Simulation summary

Crystal  Symmetry  Case  Method  Result
rhombohedral double perovskite TaBiBa₂O₆  -  under 12 GPa  PBEsol  lowest zone-center optical phonon frequency (negative if imaginary) 41.12 1/cm; relative permittivity ε_r (electronic contribution, averaged over directions) 5.766; n_avg (long-wavelength limit, mean over directions) 2.401; birefringence (n_e − n_o) -0.033
C₅H₅Br₂N  Pca2₁  under 1.5 GPa  rVV10  lowest zone-center optical phonon frequency (negative if imaginary) 20.24 1/cm
Al₂PdFe  P4/mmm  at the lattice parameters of FeNiAl₂  HSE12s  lowest zone-center optical phonon frequency (negative if imaginary) 185.4 1/cm
CaPtSn  P213  -  PET-OMat-S (machine-learned potential)  lowest zone-center optical phonon frequency (negative if imaginary) 32.34 1/cm